| formula | symmetry | theory | result |
|---|---|---|---|
| orthorhombic La<sub>3</sub>Rh<sub>4</sub>Sn<sub>4</sub> intermetallic | Immm, #71 | r2SCAN | calculated bandgap energy 0.00 eV |
| LaY2Al3 | P4/mmm | r2SCAN | product of resistivity and electron mean free path along the least favourable axis 39.8 ×10⁻¹⁶ Ω m² |
| orthorhombic Cl<sub>2</sub>DyGdS<sub>2</sub> | Pmm2, #25 | r2SCAN+rVV10 | shortest Dy–Cl distance 2.66 Å; shortest Gd–Cl distance 2.69 Å; shortest Dy–S distance 2.72 Å; shortest Gd–S distance 2.72 Å |
| rhombohedral Ba<sub>2</sub>Cu<sub>2</sub>Ga intermetallic | R-3m, #166 | r2SCAN+rVV10 | bandwidth of hyperbolic dispersion 0.00 eV; average imaginary part of the interband relative permittivity (800–2500 nm) 23 |
| monoclinic CFe<sub>2</sub>Nd<sub>2</sub>Si<sub>2</sub> | C2/m, #12 | r2SCAN | average volume per atom 17.2 Å3/atom |
| Zr4AlGe | I422 | r2SCAN | N(E<sub>F</sub>) 0.75 per eV per atom |
| orthorhombic barium ytterbium nickel oxide BaYb<sub>2</sub>NiO<sub>5</sub> | Immm, #71 | HSE06 | calculated bandgap energy 3.58 eV |
| RbUSeS | R3m | r2SCAN+rVV10 | N(E<sub>F</sub>) 0.10 per eV per atom |